Computed values

YSc(BO3)2 [R-3] was studied in r²SCAN, where its magnetization M equals 0.00 μB/atom.
Within r²SCAN, Ni3Pd5 [P4/mmm] is found to have a largest site-resolved magnetic moment of 1.08 μ_B, a spontaneous magnetization of 0.48 T, an abs(P(EF)) of 75 % and a ferromagnetic stabilization energy relative to the lowest competing magnetic order of 15 meV per magnetic atom.
Within r²SCAN, the (1 0 1) face of Al₆O₁₂Te [P-1] is found to have a surface energy γ of 0.95 J m⁻².
PbSc₂SeTe₃ [Pnma] was studied in Meep, on r2SCAN with the gap of HSE06, where its polarization extinction ratio (PER) of the wire grid at 365 nm equals 39.5 dB and its wire-grid transmission for the passed polarisation at 365 nm equals 62 %.
Co3Ge [Pm-3m] was studied in r²SCAN, where its magnetization M equals 1.20 μB/atom.
CNRe₄ [P-6m2] was studied in r²SCAN, where its average volume per atom equals 11.5 Å³ per atom.
Within r²SCAN, AlNOZn [Pmc2₁] is found to have a modulus of rigidity of 79 GPa and an elastic modulus (E) of 206 GPa.
Within r2SCAN+rVV10, selenium dioxide [P2₁2₁2₁] is found to have a magnetization M of 0.00 μB/atom.